Simulation summary

compound  symmetry  functional  result
LaMg6Cu2  P4/mmm  DFT (r2SCAN)  ε″ (interband, 0.5 eV) 89; ε″ (interband, 0.75 eV) 42; ε″ (interband, 1 eV) 34; ε″ (interband, 1.25 eV) 35; ε″ (interband, 1.5 eV) 26; ε″ (interband, 2 eV) 18
RbKPb2F6  Amm2  r2SCAN shifted to the HSE06 gap with spin–orbit coupling  long-wavelength refractive index 1.65; optical permittivity ε_opt 2.72; refractive index at a wavelength of 589 nm 1.68; optical anisotropy Δn in the long-wavelength limit 0.021; birefringence at 589 nm 0.026; Abbe's number 25
BaInNbO5  C2/c  r2SCAN shifted to the HSE06 gap  long-wavelength refractive index 2.02; optical permittivity ε_opt 4.10; refractive index at a wavelength of 589 nm 2.08; optical anisotropy Δn in the long-wavelength limit 0.031; birefringence at 589 nm 0.040; Abbe's number 24
Ba4HfS6  R-3c  hybrid DFT (HSE06)  calculated bandgap 3.01 eV
La2Fe5Co12  R-3m  DFT (r2SCAN)  electric field gradient V_zz at La 5.91 ×10²¹ V/m²; La quadrupolar asymmetry parameter η_Q 0.00; magnitude of C_Q(La) 29.4 MHz; highest-frequency La NQR line 6.30 MHz
Nb2MoGa2  P4/mbm  DFT (r2SCAN)  Nb 4d PDOS at E_F (states/eV/Nb atom) 0.43; Mo 4d PDOS at E_F (states/eV/Mo atom) 0.54; Ga 4s PDOS at E_F (states/eV/Ga atom) 0.004; Ga 4p PDOS at E_F (states/eV/Ga atom) 0.062
LaAgAl4  C2/m  DFT (r2SCAN)  ρλ product along the least favorable axis 35.0 ×10⁻¹⁶ Ω m²
La2FeB10  Pbam  DFT (r2SCAN)  mean atoms-in-molecules (AIM) charge on La 1.73 e; mean atoms-in-molecules (AIM) charge on Fe 0.31 e; mean atoms-in-molecules (AIM) charge on B -0.38 e
SrCu2Ag3  P6/mmm  DFT (r2SCAN)  L* 88; CIELAB a* 3; CIELAB b* 15; C*_ab 15
Pd2Ag5  C2/m  DFT (r2SCAN)  nearest-neighbour spacing d(Ag–Ag) 2.82 Å; nearest-neighbour spacing d(Pd–Pd) 2.84 Å
LiBaGdS3  C2/m  DFT (r2SCAN)  effective mass of electrons along the crystallographic b axis 0.34 m₀; electron effective mass m_e* along the c direction 0.43 m₀; electron effective mass m* parallel to the reciprocal axis a* 0.90 m₀
indium antimonate  P21/c  DFT (r2SCAN)  volume per atom 12.2 Å3/atom
BiGa2RuO8  Cmmm  DFT (r2SCAN)  gallium 4p occupation number per atom 0.7; occupied Ga 4p band center relative to the valence band maximum -4.49 eV; ruthenium 4d occupation number per atom 5.6; occupied Ru 4d band center relative to the valence band maximum -3.84 eV; oxygen 2p occupation number per atom 4.9; occupied O 2p band center relative to the valence band maximum -3.32 eV
Pd  R-3m  DFT (r2SCAN)  ε″ (interband, 3 eV) 10; ε″ (interband, 5 eV) 5.3
Y3Pt4Si6  P21/m  DFT (r2SCAN)  calculated bandgap 0.00 eV
RbKHI3  Cmcm  r2SCAN+rVV10  iodine 5p occupation number per atom 5.5; occupied I 5p band center relative to the valence band maximum -0.95 eV